Computed values

Calculations on an In atom (bonded to 5 O; 3.03 Å from the defect) at interstitial H (charge +1; as a hydroxyl; nearest metals Ga at 2.3 Å, Ga at 2.7 Å, In at 2.8 Å, Zn at 2.9 Å and In at 3.0 Å) in amorphous phase of InGaZnO4 (3 K/ps quench) with r²SCAN (remark: such values missed their lab check, which had only other elements; a learned potential made the glass; includes a lasting rearrangement of the glass) yield a nuclear quadrupole interaction constant C_Q(¹¹⁵In) of 130 MHz and an electric-field-gradient (EFG) asymmetry η of 0.75.
With HSE06 on r2SCAN geometries, we obtain for an In atom (bonded to 6 O; 3.66 Å from the defect) at an O vacancy holding two H (charge 0; as two H on metals; the missing O was bonded to 3 In and 1 Ga; nearest metals Ga at 1.8 Å, In at 2.3 Å, In at 2.7 Å, In at 2.7 Å and In at 3.4 Å) in amorphous mixed oxide of indium, gallium and zinc in the atomic proportions 3:1:1 (remark: such values missed their lab check, which had only other elements; a learned potential made the glass) a nuclear quadrupole interaction constant C_Q(¹¹⁵In) of -150 MHz.
With r²SCAN, we obtain for an In atom (bonded to 5 O; 3.69 Å from the defect) at an O vacancy (charge 0; the missing O was bonded to 1 In and 3 Zn; nearest metals Zn at 1.7 Å, In at 1.9 Å, Zn at 2.1 Å, Zn at 2.4 Å and Zn at 3.2 Å) in amorphous In-Zn-O with In:Zn = 1:3 (remark: such values missed their lab check, which had only other elements; a learned potential made the glass; it may ionize in a larger cell) a nuclear quadrupole interaction constant C_Q(¹¹⁵In) of 173 MHz and an electric-field-gradient (EFG) asymmetry η of 0.30.
With HSE06 on r2SCAN geometries, we obtain for an In atom (bonded to 5 O; 2.97 Å from the defect) at an O vacancy (charge 0; the missing O was bonded to 1 In, 1 Ga and 1 Zn; nearest metals Ga at 1.6 Å, Zn at 1.7 Å, In at 2.3 Å, In at 3.0 Å and Zn at 3.1 Å) in amorphous mixed oxide of indium, gallium and zinc in the atomic proportions 4:2:3 (remark: such values missed their lab check, which had only other elements; a learned potential made the glass; the sign means little, as η is near 1) a nuclear quadrupole interaction constant C_Q(¹¹⁵In) of -311 MHz.